GGA-PBEsol run on orthorhombic Ni2SnAs(001) (space group Pmmn, #59), 13.0 Å slab finished: E_vac − EF = 4.4 eV
r²SCAN run on tetragonal TiNbRu2(110) (space group P4/mmm, #123), 8.6 Å slab finished: E_vac − EF = 4.5 eV
MS-PBEl run on cubic VMn2Co(110) (space group Fm-3m, #225), 8.0 Å slab (remark: doubtful) finished: E_vac − EF = 4.3 eV
r²SCAN run on Ti4AuC2As (space group P-6m2), (11-20) surface, 4.6 Å film finished: E_vac − EF = 3.9 eV
GGA-PBEsol run on TiNbGe (space group P-62m), (10-10) surface, 11.9 Å film finished: E_vac − EF = 4.2 eV
r²SCAN run on tetragonal Ba5Zn4Ga(110) (space group P4/mmm, #123), 5.6 Å slab finished: E_vac − EF = 2.4 eV
r²SCAN run on CrTi2Te4 (space group C2/m), (110) surface, 10.8 Å film (remark: doubtful) finished: E_vac − EF = 4.8 eV
MS0 run on tetragonal LuPb2(100) (space group I4/mmm, #139), 11.5 Å slab finished: E_vac − EF = 3.5 eV
GGA-PBEsol run on Sc3Ir2In3, (10-10) slab, ~13 Å thick, indexed on the ordered crystal's axes finished: E_vac − EF = 3.5 eV
r2SCAN+SOC run on Zr3Ir2PdAl3 (space group P-62m), (10-10) surface, 6.2 Å film finished: E_vac − EF = 3.7 eV
r²SCAN run on monoclinic Au8Ag3(100) (space group C2/m, #12), 8.8 Å slab finished: E_vac − EF = 4.9 eV
rMS-RPBEl run on tetragonal MnFe2CoPt2(110) (space group P4mm, #99), 3.7 Å slab finished: E_vac − EF = 4.6 eV